First-principles data

In4NPAs2 in Amm2 by r2SCAN meta-GGA → lowest optical phonon frequency at Γ (imaginary shown as negative) 47.64 cm⁻¹
MgSc<sub>2</sub>Se<sub>4</sub> in R-3m, #166 by rVV10 → elastic stiffness c13 25.53 GPa, elastic stiffness c33 37.54 GPa, elastic stiffness c44 5.75 GPa, Poisson's ratio (Hill) 0.380
AlP in P4<sub>2</sub>/mnm, #136, +1.5% strain applied along the [001] axis by HSEsol → calculated bandgap 2.2 eV [measured: unstrained AlP (F-43m): band gap 2.5 eV (0 K)]
AuZr<sub>3</sub> in P4/mmm, #123 by TPSS → DOS near E<sub>F</sub> (about ±0.2 eV) 0.783 states/eV per atom, ⟨v<sub>F</sub>⟩ 2.956 10⁵ m/s
Zr2MgIn in I4/mmm by r2SCAN meta-GGA → E<sub>form</sub> -0.2 eV atom⁻¹
MgZnCdSSe2 in Cc by HSE06 hybrid DFT → calculated bandgap 2.7 eV
orthorhombic LaO<sub>4</sub>Ta, +1.5% equibiaxial strain in (100) by HSE06 hybrid DFT → lowest optical phonon frequency at Γ (imaginary shown as negative) 66.74 cm⁻¹
ordered Mg<sub>0.5</sub>Hg<sub>0.5</sub>GeAs<sub>2</sub> in I-4, #82, +2.4% strain applied along the [001] axis by DFT (PBEsol) (remark: without LO-TO splitting) → highest Γ-point phonon frequency 289 cm⁻¹
FeTaTeSe2 in Pm by rev-vdW-DF2 (remark: not the ground state) → net magnetization 0.5 μ_B/atom
Ag<sub>2</sub>Au in C2/m, #12, -2.25% equibiaxial strain in (001) by DFT (PBEsol) → DOS near E<sub>F</sub> (about ±0.2 eV) 0.260 states/eV per atom, strain energy E<sub>s</sub> 9.335 meV/atom, average in-plane stress (tensile positive) -4.381 GPa
MgZn3Se3Te in P3m1, -1% biaxial strain in the (11-20) plane by PET-OMAD-S (machine-learned potential) → V/N 24 Å³/atom
ordered Zr<sub>2</sub>Ge<sub>0.5</sub>Si<sub>0.5</sub> in I422, #97, -1.5% equibiaxial strain in (100) by HISS → DOS near E<sub>F</sub> (about ±0.2 eV) 0.354 states/eV per atom, strain energy E<sub>s</sub> 8.058 meV/atom, average in-plane stress (tensile positive) -4.601 GPa
Al<sub>3</sub>AsGaN<sub>3</sub> in P3m1, #156 by BEEF-vdW → DOS near E<sub>F</sub> (about ±0.2 eV) 0.140 states/eV per atom
ordered GaP<sub>0.2</sub>As<sub>0.8</sub> in Imm2, #44 by HISS+SOC → V/N 22 Å³/atom
TaNbP2O10 in Amm2 by HSE06 hybrid DFT → V/N 13 Å³/atom
Ba<sub>2</sub>N<sub>2</sub>Ru in I4/mmm, #139 by DFT-LDA → V/N 21 Å³/atom